DFT results

Compound, Case, Functional, Remark, In 3d binding energy relative to the average for indium in the defect-free film [eV]
"a-InGaZnO4 (low density, 5.53 g/cc)", "In atom (neighbours O at 2.04, 2.07, 2.13 and 2.14 Å; nearest metal Ga at 3.05 Å; 2.18 Å from the defect) at an O vacancy (charge +2; the missing O was bonded to 1 In, 1 Ga and 1 Zn; nearest metals Ga at 1.8 Å, Zn at 1.8 Å, In at 2.2 Å, Zn at 2.8 Å and Zn at 3.3 Å)", HSE06 ΔSCF on r²SCAN geometries, "not checked against measurements; a learned potential made the glass; without the cell's charged background, about 0.2 eV higher per unit of positive charge", 0.78